We ran r2SCAN on Fe₉Rh₇ (space group #221) and found that its density is 9.59 g/cm³, its energy above competing phases is -2 meV/atom, its cohesive energy is 5.23 eV/atom and its states at Fermi level is 0.61 per eV per atom.

We ran r2SCAN on NiTaO₄ (space group #3) and found that its density is 8.16 g/cm³ and its cohesive energy is 6.17 eV/atom.

When LaRh₂Pb₂ (space group #129) is calculated with r2SCAN, the density is 10.85 g/cm³, the cohesive energy is 4.58 eV/atom and the states at Fermi level is 0.65 per eV per atom.

We ran r2SCAN on Ca₄LaMg₄In (space group #83) and found that its density is 2.77 g/cm³, its cohesive energy is 2.35 eV/atom and its states at Fermi level is 0.707 per eV per atom.

We ran r2SCAN+D4 on claudetite (As₂O₃) and found that its density is 4.23 g/cm³ and its energy above competing phases is -124 meV/atom. In experiments on As2O3 (P21/c), the density is 4020 kg/m³ (monoclinic (claudetite II)).

We ran r2SCAN+rVV10 on CoCl₂ (space group #14) and found that its density is 3.94 g/cm³, its energy above competing phases is 141 meV/atom and its cohesive energy is 3.47 eV/atom. When CoCl2 (R-3m) is measured, the cohesive energy is 3.42 eV per atom (heats of formation). When CoCl2 (hexagonal, R-3m) is measured, the density is 3.36 g/cm³ (298 K).

When Cu₂ZnSiTe₄ (space group #82) is calculated with PBE, the density is 5.55 g/cm³, the energy above competing phases is 6 meV/atom and the cohesive energy is 2.97 eV/atom. In experiments on Cu2ZnSiTe4 (tetragonal), the density is 5.795 g/cm³ (from X-ray cell).

When CsNiFeF6 (space group Imma) is calculated with r2SCAN+U, the density is 4.30 g/cm³ and the energy above competing phases is -18 meV/atom.